DFT results

| crystal | symmetry | system | functional | result |
|---|---|---|---|---|
| Cu$_{2}$AlBSe$_{4}$ | I-4 | vanadium on the Cu site, Wyckoff 2a (0, 0, 0), at the chemical potential limit that most favors the defect | r2SCAN with HSE06 band edges | formation energy at the VBM for charge state +2 2.02 eV; formation energy at the VBM for charge state +1 2.35 eV; formation energy at the VBM for charge state 0 3.99 eV; formation energy at the VBM for charge state -1 5.78 eV; formation energy at the VBM for charge state -2 8.11 eV; formation energy at the VBM for charge state -3 10.91 eV |
| Ca$_{6}$FeN$_{5}$(10-12) surface | P6$_{3}$/mcm | top layer Ca, then N, Ca, N, Ca and Fe | r2SCAN | on-site magnetic moment μ of the outermost Fe atoms 2.13 Bohr magnetons |
| Ti5Mn3 | P4/mmm | (101) surface, ending in Mn over Mn and Ti | r2SCAN | work function Φ 3.73 eV |
| DyPS4 | No. 142 | N(S), Wyckoff site 32g, x = 0.07, y = 0.0, z = 0.84 | r2SCAN with HSE06 band edges | full width at half maximum of the emission band at 300 K for electron capture at charge 0 0.50 eV |